Calculated properties

dimerized Si(100) (2×1) with a single H chemisorbed on every dimer atom, one impact of a neutral 25 eV H atom, normal incidence, impact parameter 1.92 Å to Si (1.2 Å below the top) and 0.14 Å to another Si (2.5 Å below the top), slab at 0 K, depths below the host's highest atom, negative above it by r2SCAN molecular dynamics (remark: the pseudopotentials make the closest collision's repulsion too low; one trajectory, not a mean) → projectile depth d(t = 0.1 fs) -2.36 Å, projectile depth d(t = 1 fs) -1.73 Å, projectile depth d(t = 1.9 fs) -1.10 Å, projectile depth d(t = 2.9 fs) -0.47 Å, projectile depth d(t = 3.8 fs) 0.16 Å, projectile depth d(t = 4.7 fs) 0.79 Å
monolayer of WSe2, one impact of a neutral 35 eV Ar atom, incident along the normal, aimed at a point 0.1 Å from the middle of the widest gap between the top atoms, on a line that passes 1.81 Å from Se at the top and 1.94 Å from Se at the top, slab at 0 K, depths below the host's highest atom, negative above it by r2SCAN molecular dynamics (remark: one trajectory, not a mean) → projectile depth d(t = 1 fs) -3.42 Å, projectile depth d(t = 6 fs) -2.77 Å, projectile depth d(t = 11 fs) -2.12 Å, projectile depth d(t = 16.2 fs) -1.47 Å, projectile depth d(t = 21.7 fs) -0.83 Å, projectile depth d(t = 22.9 fs) -0.70 Å
Cl:Si0.5Ge0.5(100)-2×1 with one terminal Cl on each of the two atoms of every dimer, one impact of a neutral 15 eV Ar atom, 0° incidence, aimed 0.1 Å from the midpoint of the widest opening between the uppermost atoms, line of flight 1.85 Å from a Ge atom lying 1.2 Å beneath the top and 0.23 Å from another Ge atom lying 2.5 Å beneath the top, T_slab = 0 K, depths below the topmost host atom (negative above) by r2SCAN molecular dynamics (remark: one trajectory, not a mean) → projectile depth d(t = 1.3 fs) -4.58 Å, projectile depth d(t = 8.9 fs) -3.93 Å, projectile depth d(t = 16.6 fs) -3.28 Å, projectile depth d(t = 24.3 fs) -2.63 Å, projectile depth d(t = 32.2 fs) -1.98 Å, projectile depth d(t = 40.2 fs) -1.33 Å
HfO2(-111) (monoclinic, fluorinated, 18.3 F/nm²), one impact of a neutral 50 eV Ne atom, at normal incidence onto a 0 K slab, aimed 0.1 Å from the highest Hf, flight line 0.54 Å from F (1.8 Å above the top) and 0.10 Å from Hf (at the top), depth below the top host atom, heights above it negative by r2SCAN molecular dynamics (remark: one trajectory, not a mean) → projectile depth d(t = 26 fs) -1.46 Å, projectile depth d(t = 46.9 fs) -1.69 Å, projectile depth d(t = 66.9 fs) -2.45 Å, projectile depth d(t = 80.2 fs) -3.09 Å, projectile depth d(t = 100 fs) -4.12 Å